First-principles data

bare molybdenum(110), reaction Mo(CO)6 → Mo(CO)5* + CO* at a full inhibitor layer of butyl(dimethylamino)dimethylsilane (bound by SiMe2(nBu)(NMe2) → SiC8H20N* + ½ H2; 2.0 per nm²), less one molecule per cell,, 1.54 nm² surface unit cell, gas-phase pressure of 10 Pa by transition-state theory on r2SCAN+rVV10 (remark: not checked against measurements; with estimated vibrations) -> log10 of the net turnover frequency in s⁻¹ at 150 °C, neglecting competing reactions 4.2, log10 of the net turnover frequency in s⁻¹ at 250 °C, neglecting competing reactions 4.2, log10 of the net turnover frequency in s⁻¹ at 350 °C, neglecting competing reactions 4.1
gas-phase ligand-exchange reaction TiF4 + SiH(CH3)3 → TiHF3 + SiF(CH3)3 by ωB97X-D3(BJ) -> entropy change from separated reactants to the transition state on the singlet potential energy surface at 298 K and 1 bar -153.7 J/(mol K), zero-point energy correction to the activation enthalpy from separated reactants (singlet pathway) 3.6 kJ mol⁻¹
m-ZrO2 (111) slab in vacuum (P21/c, 4 cation layers), without adsorbed species by HSE06 on r2SCAN+rVV10 geometries (remark: not checked against measurements; the k-mesh can miss a band edge) -> E_vac − E_VBM averaged over both surfaces 7.80 eV, χ (mean of both faces) 2.44 eV, theoretical band gap (counting any surface states) 5.4 eV
O vacancy near the interface of SiO2 deposited on the polar faces of GaN, interface 1, GaN (0001) (Ga face)/amorphous SiO2, d = 0.7 Å into the SiO2 by TASK (remark: one site in one model; one charge is only metastable; includes a wider rearrangement of the stack; the same calculation in HSE06 missed its lab check) -> -1/-2 trap level above the GaN valence band edge 3.60 eV
hexafluoroacetylacetone (enol) adsorbed on bare Si(100), with buckled dimers (p(2×2)), coverage 0.85 × 10¹⁴ cm⁻², molecular state by RPBE-D3//r2SCAN+rVV10 (remark: the same calculation in r2SCAN+rVV10 missed its lab check) -> ΔE_ads (negative means binding) -2.27 eV
clean (0001) surface of ruthenium, C atom (bonded to O and Ru, and to 3 Ru of the surface; one of 3 alike) of intact adsorbed tricarbonyl(1,3-cyclohexadiene)ruthenium, 0.99 nm⁻² coverage by PBEsol ΔSCF on r2SCAN+rVV10 geometries (remark: its lab check passed, but had no case like this; at best metastable, as a reacted form is lower) -> carbon 1s electron binding energy below the Fermi level after calibration against a single experimental peak 285.58 eV
monoclinic hafnium dioxide, Cd atom occupying a Hf lattice site, N↑ − N↓ equivalent to 1 μB at q = -1 and 0 μB at q = -2 by HSE06 (remark: one charge is never the lowest (negative U); the carrier changes its orbital on the way; the host also self-traps holes; from an extrapolated curve; such barriers missed their lab check, and real ones can be far lower) -> classical hole trapping barrier from configuration-coordinate potential energy curves, defect charge -2 before capture 0.00 eV
breaking of the Hf–O bond in the HfO2 model compound Hf(OH)3-OHf(OH)3 by the HO2⁻ ion (its O–O bond remaining unbroken) under aqueous conditions, 1 M etchant, 3 more waters treated explicitly, bond from the metal to the incoming group forms first by LC-ωPBE-D3(BJ)/SMD//B3LYP-D4 (remark: this method missed its lab check; includes the metal's uptake of water; the metal may hold too few waters; forms with a further bridge, which can be much lower, were left out) -> Gibbs free energy of the reactant complex relative to the separated reactants at 25 °C -107.5 kJ mol⁻¹, free-energy difference at 25 °C (first intermediate, with the bond intact and a non-water entering group attached to the metal, minus separated reactants) -143.7 kJ mol⁻¹, ΔG of the second intermediate vs. separated reactants (bond intact, new ligand other than H2O on the metal, 25 °C) -144.3 kJ mol⁻¹, TS3 free energy vs. free reactants (Hf-O bond rupture, 25 °C) -82.8 kJ mol⁻¹, G(product complex) − G(separated reactants) at 25 °C -95.2 kJ mol⁻¹
gas-phase reaction [ZrI4]2 → 2 ZrI4 by a collision-limit estimate on ωB97M-V//PBE0-D3(BJ) (remark: not checked against measurements) -> log₁₀ of the upper-bound high-pressure-limit rate coefficient in s⁻¹ at 200 °C 12.9
InGaZnO4 in a low-density amorphous state at 5.53 g/cm³, In atom (with a share of the trapped electrons; neighbours O at 2.08, 2.12, 2.29 and 2.45 Å; nearest metal In at 2.75 Å; 1.55 Å from the defect) at an O vacancy (charge 0; the missing O was bonded to 2 In and 1 Ga; nearest metals In at 1.5 Å, In at 2.0 Å, Ga at 2.9 Å, Ga at 3.2 Å and In at 3.2 Å) by r²SCAN (remark: a learned potential made the glass) -> s-electron gain inside the atomic sphere vs. the same atom with no defect 0.14
disordered RuO2 layer on Ru(0001), with 3.8 OH per nm² (a model of ruthenium's native oxide), reaction [C4H9S]* + Ru(tmm)(CO)3 → [C4H9S]Ru(tmm)(CO)2* + CO (Ru(tmm)(CO)3 = tricarbonyl(trimethylenemethane)ruthenium) at a full inhibitor layer of butanethiol (bound by BuSH + OH* → C4H9S* + H2O; 3.8 per nm²), supercell area of 1.57 nm² by optB88-vdW//r2SCAN+rVV10 (remark: not checked against measurements; its electronic state is in doubt; one patch of a glass that a learned potential made) -> E_TS − E(separated reactants) 1.05 eV, transition-state energy relative to the adsorbed state 1.84 eV, reaction energy to the adsorbed products, relative to the separated reactants 0.96 eV, reaction energy between isolated reactants and isolated products 1.10 eV
amorphous In-Ga-Zn-O (In:Ga:Zn = 4:1:1), In atom (bonded to 5 O; to 4 O without the defect; 3.70 Å from the defect) at an O vacancy holding two H (charge 0; as two H on metals; the missing O was bonded to 4 In; nearest metals In at 2.2 Å, In at 2.2 Å, In at 2.2 Å, In at 2.3 Å and In at 3.7 Å) by r²SCAN (remark: not checked against measurements; a learned potential made the glass; includes a lasting rearrangement of the glass; with the core hole its sign may differ) -> In 1s binding energy shift in the initial-state approximation, relative to the In mean in the pristine film 0.10 eV, initial-state In 1s core-level binding energy shift relative to the same atom in the defect-free structure -0.59 eV